Sn$_2$SbTe [I4$_1$/amd]; r²SCAN+rVV10; reflectivity (450 nm) 78 %; reflectivity (550 nm) 74 %; reflectivity (633 nm) 75 %; reflectivity (650 nm) 75 %
Sc$_2$Ag$_4$Zn$_3$ [Fmmm]; DFT (r2SCAN); reflectivity (450 nm) 46 %; reflectivity (550 nm) 57 %; reflectivity (633 nm) 59 %; reflectivity (650 nm) 60 %
SrMgGa$_2$Al$_2$ [P-3m1]; DFT (r2SCAN); reflectivity (450 nm) 64 %; reflectivity (550 nm) 60 %; reflectivity (633 nm) 61 %; reflectivity (650 nm) 62 %
Mg$_3$ZnIn$_2$ [Ibam]; DFT (r2SCAN); reflectivity (450 nm) 80 %; reflectivity (550 nm) 78 %; reflectivity (633 nm) 75 %; reflectivity (650 nm) 75 %
TiV$_2$Ni [P4mm]; DFT (r2SCAN); reflectivity (450 nm) 53 %; reflectivity (550 nm) 56 %; reflectivity (633 nm) 62 %; reflectivity (650 nm) 62 %
Zr$_5$TaC$_6$ [C2/m]; DFT (r2SCAN); reflectivity (450 nm) 40 %; reflectivity (550 nm) 40 %; reflectivity (633 nm) 42 %; reflectivity (650 nm) 42 %
Sr2Cu3GaAl4 [P-4m2]; DFT (r2SCAN); reflectivity (450 nm) 50 %; reflectivity (550 nm) 66 %; reflectivity (633 nm) 63 %; reflectivity (650 nm) 62 %
In2Ir2O7 [Fd-3m]; DFT (r2SCAN); reflectivity (450 nm) 23 %; reflectivity (550 nm) 20 %; reflectivity (633 nm) 16 %; reflectivity (650 nm) 16 %